Calculated properties

compound  symmetry  case  expt.  theory  remark  result
CsH2I  Pmmn, no. 59  -  -  PBEsol  without LO-TO splitting  highest zone-center phonon frequency 4045 cm-1
gamma-TiCu  -  Li atom occupying a Cu lattice site, x_Li = 12.5%  -  PBEsol  -  density of states within about 0.4 eV of the Fermi level 0.608 states/eV per atom
B5P2AsBiSb  P1, no. 1  -  -  HSE06  -  theoretical band gap 1.43 eV
cadmium sulfide(010) surface  Pmmn, no. 59  6.4 Å thick  CdS (P63mc): electron affinity = 4.5 eV  r2SCAN  -  electron affinity 4.02 eV
LaGa6  P4/nbm, no. 125  In atom occupying a Ga lattice site (5-fold site), substituted fraction x = 1/24  -  r²SCAN+SOC  doubtful: it includes the strain energy of another functional's geometry  substitution energy 0.40 eV
K2CuO2  I4/mmm, no. 139  -  -  PBEsol  without LO-TO splitting  highest zone-center phonon frequency 761 cm-1
Zr4O  Pm-3m, no. 221  S atom occupying an O lattice site, substituted fraction x = 1/7  -  BEEF-vdW  doubtful: it includes the strain energy of another functional's geometry  substitution energy 2.83 eV
Au12Cu3Zn  P4/mmm, no. 123  -  -  MACE-MPA-0 (machine-learned potential)  -  shear modulus (Hill average) 25.93 GPa; Young's modulus (Hill average) 72.95 GPa; elastic constant C11 154.1 GPa; elastic constant C12 118.9 GPa; elastic constant C13 118.7 GPa; elastic constant C33 153.3 GPa
Fe2Ni3Cu(110) surface  P4/mmm, no. 123  5.3 Å thick  -  PBEsol  doubtful  spin polarisation near the Fermi level -57.61 %
NbVMo2Se6Te2  Imm2, no. 44  -  -  rev-vdW-DF2  -  density of states within about 0.4 eV of the Fermi level 0.462 states/eV per atom; spin polarisation near the Fermi level -8.96 %; largest spin moment on one atom 0.925 μB; energy of mixing from NbMoSe3Te and VMoSe3Te in the Imm2 structure 4.988 meV/atom
δ-titanium nitride  -  Sb atom occupying a Ti lattice site, substituted fraction x = 1/27  -  AM05  -  density of states within about 0.4 eV of the Fermi level 0.402 states/eV per atom
Nb2RhAl3  P63/mmc  (10-10) surface, 4.5 Å film  -  HSE12  doubtful: it includes the strain energy of another functional's geometry  surface energy 2.16 J/m2
MoSeTe  Imm2  sheet, 2 layers  -  HSE06  -  ionization energy 5.33 eV
corundum-type titanium(III) oxide  R-3c, no. 167  -  -  HISS  -  density of states within about 0.4 eV of the Fermi level 0.000 states/eV per atom
cubic perovskite TlMnCl3  Pm-3m  neutral Cl vacancy, 30-atom cell, from the pure elements  -  r²SCAN+rVV10  -  formation energy 4.46 eV
orthorhombic indium monosulfide  Pnnm, no. 58  -  band gap = 2.07 eV (β, orthorhombic, indirect)  r2SCAN  doubtful: it relaxed to a cell whose proportions differ from the given one's by over 8%  theoretical widest gap near the Fermi level 1.810 eV; theoretical gap between filled and empty levels 1.810 eV